Calculated properties

Within ωB97M-V//r2SCAN+rVV10, the ligand transfer F* + Si(CH3)4 → CH3* + SiF(CH3)3, which hands CH3 to a top Ga atom (originally bonded to 3 N and 3 F) on GaN (0001) slab carrying 0.75 F per top Ga (in-plane supercell area: 1.40 nm2) (remark: not checked against measurements; the polar slab has an unscreened field) is found to have an E_ads before reaction (negative = bound) of -0.97 eV and an energy of the adsorbed product state with respect to the separated reactants of -1.69 eV.
Within r²SCAN, Sn diffusion along the coincidence interface of Rh(111) with Ti-terminated TiN(111) (matched at 16:13 surface cells, rotated by 13.9°, TiN strained by -0.4% and -0.4%) (remark: this method missed its lab check; an idealized interface; metastable, as the host can rebuild around the defect) is found to have a segregation energy from the energetically most favorable site in bulk rhodium (negative if exothermic) of -0.21 eV.
Within r²SCAN, the 14 non-hydroxyl O atoms (those within 4 Å of the defect) at interstitial H (charge +1; as a hydroxyl; nearest metals Zn at 2.3 Å, Ga at 2.3 Å, Zn at 2.8 Å, Ga at 2.9 Å and Ga at 3.0 Å) in amorphous In-Ga-Zn oxide (In:Ga:Zn = 1:3:2) (remark: not checked against measurements; a learned potential made the glass; includes a lasting rearrangement of the glass; without the cell's charged background, about 0.2 eV higher per unit of positive charge) is found to have a mean initial-state O 1s core-level shift (CLS) in binding energy vs. the same atoms without the defect of 0.09 eV.
Within B3LYP-D4/C-PCM with no outer waters, [TiO(C5H7O2)2(H2O)] dissolved in water (distorted octahedral, singlet, ligand bound by 4 carbonyl O; ligand, in any protonation state: acetylacetonate) is found to have a bond distance d(O–H) for the H with the most positive atomic charge of 0.969 Å, a vibrational ZPE of 658.5 kJ mol⁻¹ and a CN(Ti) of 6.
The band of the C-C stretch of CH3 bonded to C (mixed with the rock of CH3 bonded to C; skeletal bend at S bonded to C and three W; one mode per cell) at the reacting site after the step EtSH → SEt* + H* (EtSH dissociates at a bond to H) on bare W(110) (1.1 nm² cell) was studied in rev-vdW-DF2 (remark: the product may have lower forms), where its average length of the bonds undergoing the stretching vibration equals 1.515 Å.
Within B3LYP-D4/C-PCM, the second transition state in the aqueous cleavage of the Ga-O bond of Ga(OH)2(H2O)-OIn(OH)2(H2O) (a cluster model of an oxide of In, Ga, Zn or Sn, such as IGZO or ITO) by HF with H3O⁺ (3 further explicit waters, etchant at 1 mol/L, its parts already together, a path on which the metal first binds the new group; at this point: Ga-O breaks) is found to have a Ga-O bond distance (bond to the leaving group) of 2.904 Å and an absolute value of the imaginary frequency of 71 cm^-1.
Cr diffusion via vacancies in cobalt disilicide (space group Fm-3m, #225) (substituting for Co, as a complex with a vacant Co site) was studied in r²SCAN (remark: this method missed its lab check; an upper bound), where its activation energy of diffusion at a fixed vacancy concentration equals 1.52 eV.
Within HISS + one-dimensional multiphonon theory with HSE06 coupling, a C-on-O substitution in hafnium zirconate (space group Pc, #7) (O site, 1 Hf + 2 Zr neighbours at a mean 2.11 Å, net moment 1 μB at charge +1 and 0 μB at charge 0, metastable form at charge +1) (remark: one charge is never the lowest (negative U); other routes probably dominate; depends on where the coupling is taken; such values missed their lab check badly, and real capture can be far faster) is found to have an electron trapping cross-section at 300 K, direct multiphonon mechanism, trap charge +1 before capture of 2.5e-20 cm².
An O atom (neighbours Zn at 1.90 Å (which has 4 O), Zn at 2.01 Å (5 O), In at 2.06 Å (5 O); 3.16 Å from the defect) at an O vacancy holding one H (charge -1; as H on metal; the missing O was bonded to 3 In and 1 Zn; nearest metals Zn at 1.7 Å, In at 1.9 Å, In at 2.7 Å, Zn at 3.1 Å and In at 3.2 Å) in amorphous In-Ga-Zn oxide (In:Ga:Zn = 5:1:6) was studied in r2SCAN ΔSCF (remark: not checked against measurements; a learned potential made the glass; metals trap two of the electrons, and in HSE06 such forms are almost never as stable as charge +1; without the cell's charged background, about 0.2 eV higher per unit of positive charge), where its O 1s XPS binding energy shift vs. the mean over O atoms in the defect-free film equals -0.96 eV.
Within r2SCAN+rVV10 with HSE06 band edges, an Ir-on-Ge substitution in Ge4SeS3 (space group P-1, #2) (ordered alloy, 2i site coordinated by 2 S and 1 Se, mean distance 2.48 Å) (remark: spin-orbit coupling matters here, and is left out; less sure for a partly filled d or f shell; a charge may not be stable) is found to have a (0/+1) defect level above the top of the valence band of 0.61 eV, a (0/+1) defect level below the bottom of the conduction band of 1.01 eV, a (−1/0) defect level above the top of the valence band of 0.75 eV, a (−1/0) defect level below the bottom of the conduction band of 0.87 eV, a (−2/−1) defect level above the top of the valence band of 1.12 eV and a (−2/−1) defect level below the bottom of the conduction band of 0.50 eV.
An N atom (in H3N2; bonded to H and N, and to 2 Cu of the surface) of the adsorbed product of the step N2H4 → NHNH2* + H* (N2H4 dissociates at a bond to H) on pristine Cu(100) (at a coverage of 0.99/nm²) was studied in r2SCAN ΔSCF on r2SCAN+rVV10 geometries (remark: not checked against measurements; the product may have lower forms), where its vacuum-referenced N 1s binding-energy shift (work function of the adsorbate-free surface added) vs. gas-phase N2H4 (N bonded to 2 H and N) equals -2.66 eV, its ΔBE_initial(N 1s) vs N bonded to 2 H and N in gas-phase N2H4 (adsorbate-free surface WF added) equals 1.30 eV and its final-state part of ΔBE(N 1s) vs. N bonded to 2 H and N in N2H4(g) (work function Φ of the adsorbate-free surface added) equals -3.96 eV.
Within ωB97X-D3(BJ), gaseous P(SMe)3⁻ (doublet, anion of: tris(methanethiolato)phosphine) is found to have a zero-point vibrational energy of 3.207 eV.
Within G0W0@ωB97X-D3(BJ)//ωB97X-D3(BJ), gaseous Co(EtCp)2 (name: bis(ethylcyclopentadienyl)cobalt) (remark: not checked against measurements) is found to have an IE of occupied level 1, numbered from the top with degenerate levels merged of 5.6 eV, an IE of occupied level 2, numbered from the top with degenerate levels merged of 6.9 eV, an IE of occupied level 3, numbered from the top with degenerate levels merged of 7.6 eV, an IE of occupied level 4, numbered from the top with degenerate levels merged of 7.9 eV, an IE of occupied level 5, numbered from the top with degenerate levels merged of 8.2 eV and an IE of occupied level 6, numbered from the top with degenerate levels merged of 8.3 eV.
Within LC-ωPBE-D3(BJ)/SMD//B3LYP-D4, the reaction of H3O⁺(aq) with the SiO2 model cluster Si(OSiH3)F2-OSiH3 that hydrolyzes the Si–O bond (plus 4 explicit H2O, etchant conc. 1 M, proceeding associatively) (remark: this method missed its lab check; probably too high, as the hydronium must stay beside the bond) is found to have a Gibbs energy ΔG of the post-reactive complex relative to the reactants at infinite separation (25 °C) of 43.4 kJ mol⁻¹.
Within r²SCAN, an O atom (bonded to 2 In and 2 Zn; 3.35 Å from the defect) at an O vacancy (charge +2; the missing O was bonded to 1 In, 1 Ga and 1 Zn; nearest metals Ga at 2.2 Å, In at 2.5 Å, Zn at 2.6 Å, In at 3.1 Å and Ga at 3.5 Å) in amorphous mixed oxide of indium, gallium and zinc in the atomic proportions 3:2:1 (remark: such values missed their lab check; a learned potential made the glass; the sign means little, as η is near 1) is found to have a ¹⁷O quadrupolar coupling constant C_Q of 3.02 MHz and a quadrupole asymmetry parameter η of 0.93.
Within r2SCAN+rVV10, a neutral Si atom on In's site in InSb(110) surface without adsorbates (1.80 nm² simulation cell) is found to have a top-layer Si Bader charge of 0.06 e, a net Bader charge on the Si atom in the second atomic layer of 0.16 e, a QTAIM charge of the Si atom in the third atomic layer of 0.18 e, a silicon Bader charge, fourth atomic layer of 0.18 e and a Bader charge of Si in the sixth atomic layer of 0.18 e.